At the r2SCAN+rVV10 level, the band of the bend of OH bonded to Si (mixed with the Si-O stretch of OH bonded to Si; one mode per cell) at the reacting site before the step O-H* + HfCl4 → O-HfCl3* + HCl on dried non-crystalline SiO2 with strained, surface-exposed Si and an areal density of 1.4 free OH per nm² (1.5 nm² cell) (remark: not checked against measurements; one small patch, and a learned potential made the glass) shows an IR intensity per cell from the dynamic dipole normal to the surface of 54 km/mol.